Computed values

| Compound | Space group | System | Theory | Remark | Result |
|---|---|---|---|---|---|
| Pd7PbAs2 | I4/mmm, no. 139 | - | DFT (LDA) | - | ΔH_f -0.33 eV/atom |
| Cd2SSe | P4/mmm | - | rSCAN | - | atomic volume 21.7 Å3/atom |
| SNF3 | Pnma | at 4 GPa | r²SCAN+D3(BJ) | - | reciprocal of the direction-averaged inverse hole effective mass 2.095 m_0 |
| C8H2F4Se4 | C2/m, no. 12 | at 4.5 GPa | HSE06+D3 | - | theoretical lowest direct bandgap 2.181 eV |
| Au4Hf2Se5S | Pm, no. 6 | - | DFT (LDA) | doubtful: it includes the strain energy of another functional's geometry | ΔH_f -0.55 eV/atom |
| YRhC | P42/mmc, no. 131 | - | DFT-HSE06 | without LO-TO splitting | ω_max(Γ) 813 1/cm |
| FeAgCu2 | I-4m2, no. 119 | - | EAM (force field) | - | K_0 109 GPa |
| NbV2P | Cmcm, no. 63 | - | PET-OMat-S (machine-learned potential) | - | Voigt–Reuss–Hill shear modulus 99.10 GPa; Young's modulus E in the Hill approximation 253.9 GPa; isotropic Poisson ratio (VRH) 0.281; longitudinal sound speed in the polycrystalline material 7.026 km/s; transverse sound velocity v_t of the polycrystalline aggregate 3.877 km/s; Debye temperature from elastic constants 531.0 K |
| In3GaS4 | P3m1 | - | PBEsol+D3(BJ) | - | reciprocal of the direction-averaged inverse hole effective mass 0.285 m_0 |
| PdSi | C2/m | - | DFT-PBEsol | - | Debye temperature from elastic constants 344.0 K |
| Ta5RuGe2 | P-4m2 | on the lattice of V5RuGe2 | OFR2 | - | electronic density of states near the Fermi level (within about 0.2 eV) 0.320 states/eV per atom |
| Cu3AsSe4 | P-43m, no. 215 | -1% uniaxial strain along [001] | DFT-PBEsol | - | electronic density of states near the Fermi level (within about 0.2 eV) 0.414 states/eV per atom; strain energy per atom 0.262 meV atom⁻¹; σ (uniaxial, tension positive) -0.380 GPa |
| Ni2GaSnAl | P2/m | - | mBEEF | - | electronic density of states near the Fermi level (within about 0.4 eV) 0.244 states/eV per atom |
| Mg2TiAu2Ga2 | R-3m, no. 166 | - | PET-MAD-S 1.6 (machine-learned potential) | - | Voigt–Reuss–Hill shear modulus 45.27 GPa; Young's modulus E in the Hill approximation 117.9 GPa; stiffness matrix element C11 185.9 GPa; stiffness matrix element C12 101.6 GPa; stiffness matrix element C13 57.15 GPa; stiffness matrix element C33 125.4 GPa |
| Sr2YO3F | P4/nmm, no. 129 | - | DFT-r2SCAN | - | m_e* 0.45 m_0 |
| Zr2HfS4Se2 | Cm, no. 8 | - | rev-vdW-DF2 | - | reciprocal of the direction-averaged inverse hole effective mass 0.323 m_0 |